Simulation summary

rev-vdW-DF2 predicts that a neutral Sc antisite on the Sn site ($\mathrm{Sc_{Sn}}$) in ScRuPtSn (I$\bar{4}$m2, #119) (32 atoms per supercell) has an average DOS within approximately ±0.4 eV of the Fermi level of 0.329 states/eV per atom. HISS gives vanadium on the Mo site in tetragonal MoGe$_2$ (1 out of 9) an average DOS within approximately ±0.4 eV of the Fermi level of 0.184 states/eV per atom. r²SCAN gives the (010) surface of InGa3N2Sb2 (Cm) (9.5 Å film) an E$_{surf}$ of 0.28 J m-2. GGA-PBEsol predicts that the (110) surface plane of TiRh$_4$Al$_5$ (P4/mmm, #123) (film thickness 6.3 Å) has a theoretical band gap of 0.00 eV.